Formula & System & Method & Remark & Result \\
\hline
a-InGaZnO$_{4}$ cooled at a rate of 3 × 10¹² K/s & O atom (bonded to 1 In, 1 Ga and 1 Zn at 1.88 to 2.12 Å), defect-free, quenched sample 5 & r²SCAN with semicore states & such values missed their lab check; a learned potential made the glass & ¹⁷O quadrupole coupling constant (C_Q) 4.14 MHz \\
a-InGaZnO (In:Ga:Zn = 10:1:1) & O atom (bonded to 4 In; 2.89 Å from the defect) at interstitial H (charge -1; as a hydroxyl; nearest metals In at 2.6 Å, Ga at 2.7 Å, In at 2.7 Å, In at 2.7 Å and In at 2.8 Å) & r²SCAN & such values missed their lab check; a learned potential made the glass; it may ionize in a larger cell; metals trap two of the electrons, and in HSE06 such forms are almost never as stable as charge +1; the sign means little, as η is near 1 & ¹⁷O quadrupole coupling constant (C_Q) -2.22 MHz; EFG asymmetry parameter η 0.99 \\